Simulation summary

With LDA, we obtain for hexagonal LaNiGe(11-20) [P63/mmc, hexagonal] (slab thickness = 4.1 Å) a vacuum work function of 3.8 eV. With PET-MAD-S 1.6 (machine-learned potential), we obtain for tetragonal TaV4Mo5 [P4/mmm, tetragonal] an enthalpy of formation of -0.1 eV atom⁻¹.